Simulation summary

| Compound | Symmetry | Theory | Result |
|---|---|---|---|
| AgP10 | P-1 | r²SCAN+rVV10 | bulk modulus B 25 GPa |
| Li4O6OsSc | C2 | r2SCAN meta-GGA | mean atomic volume 9.4 Å^3/atom |
| C9H6Br2Cl2N4O2 | P-1 | r²SCAN+rVV10 | number of 2p electrons per nitrogen atom in filled states 3.8; band center ε_2p − E_VBM of occupied N states -5.73 eV; number of 4p electrons per bromine atom in filled states 4.9; band center ε_4p − E_VBM of occupied Br states -3.90 eV; number of 3p electrons per chlorine atom in filled states 5.1; band center ε_3p − E_VBM of occupied Cl states -4.26 eV |
| Ga4PtRh | I41/amd | r2SCAN meta-GGA | electric field gradient Vzz at Ga -1.83 ×10²¹ V/m²; (Vxx − Vyy)/Vzz at the Ga site 0.88; magnitude of CQ(Ga) 7.56 MHz; highest NQR transition frequency for Ga 4.24 MHz |